Simulation summary

According to DFT-PBEsol, orthorhombic tantalum(V) nitride (+3% uniaxial strain along [100]) has a m_e* of 0.38 m₀.
According to r²SCAN+D3(BJ), GeBr4 [I-42m] (at 4.5 GPa) has a m_e* of 0.70 m₀.
At the TASK level, Mg1 Mn1 Se2 [P-4m2] (+2% biaxial strain in the (001) plane) shows a m_e* of 1.42 m₀.
According to DFT-r2SCAN, Li2CN2 [I4/mmm] (-0.5% biaxial strain in the (001) plane) has a m_e* of 0.72 m₀.
According to DFT-HSE06, Ba1 Bi1 O6 P1 [P312] has a m_e* of 0.52 m₀.
At the rVV10 level, C4H8N2O4 [C2/m] (+1.2% shear strain between [100] and [010]) (remark: doubtful) shows a m_e* of 1.82 m₀.
According to DFT-r2SCAN, Ag5 F8 In1 [C2/m] has a m_e* of 0.49 m₀.
According to DFT-HSE06, Al1 B1 N1 P1 [C2/m] has a m_e* of 0.56 m₀.
According to DFT-r2SCAN, LiAlSe2 [I-42d] (-2.4% uniaxial strain along [100]) has a m_e* of 0.39 m₀.
At the DFT-HSE06 level, K2CdGeTe4 [I-42m] shows a m_e* of 0.34 m₀.
According to DFT-r2SCAN, ordered Cd0.5Hg0.5Te0.75S0.25 [P1] (remark: doubtful: the gap is so narrow that the bands may be inverted) has a m_e* of 0.03 m₀.
According to WC, ordered AlSb0.25As0.75 [Amm2] has a m_e* of 0.13 m₀.
According to DFT-PBEsol, wolframite indium niobate (+1% biaxial strain in the (001) plane) has a m_e* of 1.07 m₀.
At the optB88-vdW level, Zn4SeTe2S [Cm] (+1.6% uniaxial strain along [001]) shows a m_e* of 0.10 m₀.
At the rSCAN level, F8 Tl1 V1 [Amm2] (+2% uniaxial strain along [001], other dimensions held) shows a m_e* of 0.59 m₀.
According to optB88-vdW, CsZnP [P-6m2] has a m_e* of 0.14 m₀.
According to DFT-r2SCAN, Cu2SiSe3 [Cc] (-2.4% biaxial strain in the (010) plane, other dimensions held) has a m_e* of 0.14 m₀.
According to DFT-r2SCAN, La2TaNbO8 [P2] has a m_e* of 2.44 m₀.
At the DFT-PBEsol level, ZnYGaSe2Te2 [C2] shows a m_e* of 0.53 m₀.
According to DFT-r2SCAN, Ga2 Mg1 Te4 [Aem2] has a m_e* of 0.27 m₀.
According to DFT-PBEsol, Al1 Ga2 In3 P6 [Pm] has a m_e* of 0.10 m₀.
At the DFT-PBEsol level, ruthenium tetraphosphide (RuP4) [C2221] (on the lattice of FeP4) shows a m_e* of 0.32 m₀.
According to GFN1-xTB (tight binding), tungsten diselenide (WSe2) [P-6m2] (+3% biaxial strain in the (0001) plane) (remark: doubtful: it relaxed to a cell whose proportions differ from the given one's by over 8%) has a m_e* of 0.64 m₀.
According to SCAN, Br6 Ca2 K1 Tl1 [R3] (on the lattice of KTlPb2Br6) has a m_e* of 0.80 m₀.